Calculations on CrZn$_2$SbO$_6$ in P2$_1$/m with r²SCAN+U yield a C$_{44}$ of 75.5 GPa, a C$_{55}$ of 102 GPa, a C$_{66}$ of 97.6 GPa, a C$_{15}$ of 6.3 GPa, a C$_{25}$ of 0.1 GPa and a C$_{35}$ of -4.7 GPa.
With r²SCAN, we obtain for Ag$_3$IF$_2$ in C2/m a mean Bader charge on silver atoms of 0.58 e, a mean Bader charge on iodine atoms of -0.24 e and a mean Bader charge on fluorine atoms of -0.75 e.
Calculations on Y$_3$P$_2$S in Immm with r²SCAN yield a bulk modulus B$_0$ of 93 GPa.
With r²SCAN, we obtain for AlZn$_2$Sr in Pnma a Sr 4d projected DOS at the Fermi level (states/eV per Sr atom) of 0.60, a Zn 3d projected DOS at the Fermi level (states/eV per Zn atom) of 0.008 and an Al 3p projected DOS at the Fermi level (states/eV per Al atom) of 0.38.
With r²SCAN shifted to the HSE06 gap + spin-orbit coupling, we obtain for V$_2$GaBiO$_8$ in P$\bar{3}$m1 a direct absorption edge (α = 1 μm⁻¹) of 3.58 eV, a computed absorption edge offset above E$_g$ of 0.16 eV, a direct absorption edge (α = 10 μm⁻¹) of 3.90 eV, a direct contribution to the absorption coefficient at 589 nm of 0.00 per μm and a theoretical maximum power conversion efficiency of a 0.5 μm thick solar cell from direct absorption of 0.9 %.
Calculations on ZrAuZn in Immm with r²SCAN yield an absorption cross section per particle volume (C$_{abs}$/V) for a small sphere immersed in water, 400 to 700 nm of 15 μm²/μm³ and an absorption cross section per particle volume (C$_{abs}$/V) for a small sphere immersed in water, 700 to 1350 nm of 3.9 μm²/μm³.
With r²SCAN, we obtain for NiLa$_2$CaBa in P4/mmm an occupation n_5p per Ba atom of 5.9, an occupied Ba 5p band centre relative to E$_F$ of -14.37 eV, an occupation n_5d per La atom of 2.5, an occupied La 5d band centre relative to E$_F$ of -1.28 eV, an occupation n_4f per La atom of 0.1 and an occupied La 4f band centre relative to E$_F$ of -1.37 eV.
Calculations on In$_2$CsI$_3$ in C2/c with r²SCAN+rVV10 yield a principal EFG component V$_{zz}$ at the Cs site of 4.29 ×10²¹ V/m², a η$_Q$(Cs) of 0.84, an absolute value of eQV_zz/h at the cesium nucleus of 0.356 MHz, a Cs NQR frequency ν$_{NQR}$ (highest line) of 0.070 MHz, a principal EFG component V$_{zz}$ at the In site of 1.55 ×10²¹ V/m² and a η$_Q$(In) of 0.15.